| Compound | Space group | System | Theory | Remark | Theoretical bandgap energy [eV] | observed |
|---|---|---|---|---|---|---|
| orthorhombic NdNiGa | No. 62 | NSP calculation | PBE | 4f levels left out | 0.0 | - |
| rhombohedral MgInF3 | No. 148 | - | HSE06 | - | 1.7 | - |
| K2LiAl3F12 | R-3m | - | HSE06 | - | 9.0 | - |
| CsInSn2Se6 | P1 | - | HSE06 | - | 2.3 | CsInSn2Se6 (trigonal): band gap 1.78 eV |
| tetragonal KCaBi | No. 129 | start: HSE06 | GW (G0W0@HSE06) | - | 2.0 | - |
| monoclinic Cs4SnF6 | No. 8 | - | r2SCAN+rVV10 | - | 3.6 | - |
| BaPa2O6 | I4/mmm | - | HSE06 | - | 3.4 | - |
| hexagonal SnMo3S3 | No. 176 | - | HSE06 | - | 0.0 | - |
| tetragonal K2NiFeO4 | No. 82 | - | r2SCAN+U | - | 1.8 | - |
| BaTm2S4 | Pnma | - | HSE06 | 4f levels left out | 2.6 | - |
| Cs2LiFe(CN)6 | Fm-3m | - | r2SCAN | - | 0.6 | - |
| cubic Li2MnIn | No. 225 | - | r2SCAN | - | 0.0 | - |
| TlIrS2 | R-3m | - | HSE06 | - | 0.5 | - |
| orthorhombic CdCr2O7 | No. 58 | NSP calculation | r2SCAN+U | - | 2.7 | - |
| NaLaFe2O6 | Fm-3m | - | r2SCAN | - | 0.0 | - |
| orthorhombic perovskite GdRhO3 | - | - | r2SCAN | - | 1.1 | - |